r2SCAN+rVV10 run on a-HfSiOx (Hf:Si = 61:39) (remark: a learned potential made the glass) finished: dens. = 6.662 g/cm³, tensile modulus = 116.363 GPa, avg. CN of cations = 5.380, mean bond length = 1.963 Å, formation energy per atom = -3.396 eV atom⁻¹
r2SCAN+rVV10 run on a-Te0.36Se0.33Ge0.31 (remark: a learned potential made the glass) finished: dens. = 4.847 g/cm³, tensile modulus = 19.360 GPa, average CN = 2.647, mean bond length = 2.524 Å, formation energy per atom = -0.068 eV atom⁻¹
r2SCAN+rVV10 run on a-Hf0.6Ba0.35Sc0.05O1.63 (remark: a learned potential made the glass) finished: mass density ρm = 7.38 g/cm³
r2SCAN meta-GGA run on Mo0.58Ti0.16Al0.14Nb0.12 metallic glass (remark: a learned potential made the glass; some cells are partly ordered) finished: mass density ρm = 7.95 g/cm³
r2SCAN+rVV10 run on amorphous tin indium oxide (In/(Sn+In) = 0.38) (remark: a learned potential made the glass) finished: mass density ρm = 6.74 g/cm³
r2SCAN+rVV10 run on amorphous Al55Si32Ti13 oxide (remark: a learned potential made the glass) finished: dens. = 2.904 g/cm³, tensile modulus = 106.081 GPa, avg. CN of cations = 4.434, mean bond length = 1.766 Å, formation energy per atom = -3.108 eV atom⁻¹
r2SCAN+rVV10 run on a-Si0.53B0.38Zn0.09O1.72 (remark: a learned potential made the glass) finished: dens. = 2.358 g/cm³, tensile modulus = 48.507 GPa, avg. CN of cations = 3.661, mean bond length = 1.578 Å, formation energy per atom = -2.707 eV atom⁻¹
a learned potential run on amorphous Si67Ta26Sc7 oxide finished: dens. = 3.521 g/cm³, number of atoms per unit volume = 64.045 atoms/nm³, cation coordination number (average) = 4.381
r2SCAN+rVV10 run on amorphous zinc indium tin oxide (In/(Zn+In+Sn) = 0.32, Sn/(Zn+In+Sn) = 0.32) (remark: a learned potential made the glass) finished: dens. = 6.580 g/cm³, tensile modulus = 113.854 GPa, avg. CN of cations = 5.324, mean bond length = 2.084 Å, formation energy per atom = -1.718 eV atom⁻¹
r2SCAN+rVV10 run on a-Si0.57Sr0.22Zr0.15Al0.06O1.75 (remark: a learned potential made the glass) finished: mass density ρm = 3.34 g/cm³
r2SCAN+rVV10 run on a-Si0.87Y0.13Ox (remark: a learned potential made the glass) finished: dens. = 2.601 g/cm³, tensile modulus = 63.561 GPa, avg. CN of cations = 4.200, mean bond length = 1.731 Å, formation energy per atom = -3.049 eV atom⁻¹
r2SCAN meta-GGA run on amorphous Fe68B25Sc7 (remark: a learned potential made the glass) finished: mass density ρm = 6.68 g/cm³
r2SCAN+rVV10 run on a-Zr0.75Al0.18Ta0.07O1.95 (remark: a learned potential made the glass) finished: dens. = 5.435 g/cm³, tensile modulus = 133.250 GPa, avg. CN of cations = 6.178, mean bond length = 2.084 Å, formation energy per atom = -3.529 eV atom⁻¹
r2SCAN+rVV10 run on a-Y0.72Al0.15Hf0.13O1.57 (remark: a learned potential made the glass) finished: dens. = 5.603 g/cm³, tensile modulus = 126.383 GPa, avg. CN of cations = 6.124, mean bond length = 2.216 Å, formation energy per atom = -3.752 eV atom⁻¹
a learned potential run on a-Si0.39La0.3Ta0.22Ti0.09O1.96 finished: dens. = 4.950 g/cm³, number of atoms per unit volume = 68.904 atoms/nm³, cation coordination number (average) = 5.499
a learned potential run on a-Si0.59Ta0.41O2.21 finished: dens. = 4.108 g/cm³, number of atoms per unit volume = 62.924 atoms/nm³, cation coordination number (average) = 4.489
r2SCAN+rVV10 run on amorphous indium tin zinc oxide (Sn/(In+Sn+Zn) = 0.35, Zn/(In+Sn+Zn) = 0.27) (remark: a learned potential made the glass) finished: dens. = 6.527 g/cm³, tensile modulus = 111.277 GPa, avg. CN of cations = 5.357, mean bond length = 2.085 Å, formation energy per atom = -1.724 eV atom⁻¹
r2SCAN+rVV10 run on a-Sn0.69Ga0.31O1.84 (remark: a learned potential made the glass) finished: dens. = 6.247 g/cm³, tensile modulus = 131.549 GPa, avg. CN of cations = 5.558, mean bond length = 2.024 Å, formation energy per atom = -1.806 eV atom⁻¹
r2SCAN+rVV10 run on a-Si0.73Ca0.27O1.73 (remark: a learned potential made the glass) finished: dens. = 2.593 g/cm³, tensile modulus = 70.537 GPa, avg. CN of cations = 4.527, mean bond length = 1.895 Å, formation energy per atom = -3.074 eV atom⁻¹
a learned potential run on amorphous magnesium silicon oxynitride (Mg0.59Si0.41O1.209N0.134) finished: dens. = 2.786 g/cm³, number of atoms per unit volume = 83.513 atoms/nm³, cation coordination number (average) = 4.498
r2SCAN+rVV10 run on amorphous aluminum hafnium oxynitride (Al0.56Hf0.44O1.594N0.084) (remark: a learned potential made the glass) finished: mass density ρm = 6.49 g/cm³
r2SCAN+rVV10 run on amorphous Sb49In19Te32 (remark: a learned potential made the glass) finished: mass density ρm = 6.16 g/cm³
r2SCAN+rVV10 run on amorphous Ti76La24 oxide (remark: a learned potential made the glass) finished: mass density ρm = 4.59 g/cm³
r2SCAN meta-GGA run on Fe0.69Ta0.16C0.1B0.05 metallic glass (remark: a learned potential made the glass) finished: mass density ρm = 9.65 g/cm³
r2SCAN+rVV10 run on a-Zn0.72Al0.28O1.14 (remark: a learned potential made the glass) finished: dens. = 4.706 g/cm³, tensile modulus = 91.495 GPa, avg. CN of cations = 4.121, mean bond length = 1.920 Å, formation energy per atom = -2.072 eV atom⁻¹
a learned potential run on amorphous Si89Ta11 oxide finished: dens. = 2.734 g/cm³, number of atoms per unit volume = 64.704 atoms/nm³, cation coordination number (average) = 4.114
r2SCAN+rVV10 run on a-Ge0.49Te0.3Sb0.21 (remark: a learned potential made the glass) finished: dens. = 5.639 g/cm³, tensile modulus = 41.275 GPa, average CN = 3.210, mean bond length = 2.650 Å, formation energy per atom = 0.101 eV atom⁻¹
a learned potential run on amorphous Si64Al36 oxide finished: dens. = 2.369 g/cm³, number of atoms per unit volume = 70.811 atoms/nm³, cation coordination number (average) = 4.064
r2SCAN+rVV10 run on amorphous silicon aluminum oxynitride (Si0.95Al0.05O0.752N0.815) (remark: a learned potential made the glass) finished: dens. = 2.750 g/cm³, tensile modulus = 165.608 GPa, avg. CN of cations = 3.996, mean bond length = 1.702 Å, formation energy per atom = -1.882 eV atom⁻¹
r2SCAN+rVV10 run on amorphous indium gallium zinc oxide (Ga/(In+Ga+Zn) = 0.33, Zn/(In+Ga+Zn) = 0.1) (remark: a learned potential made the glass) finished: mass density ρm = 6.25 g/cm³
r2SCAN+rVV10 run on a-Se0.83Si0.17 (remark: a learned potential made the glass) finished: mass density ρm = 3.76 g/cm³
a learned potential run on a-Se0.57Ge0.31As0.12 finished: dens. = 4.260 g/cm³, number of atoms per unit volume = 33.527 atoms/nm³, mean coordination number (MCN) = 2.757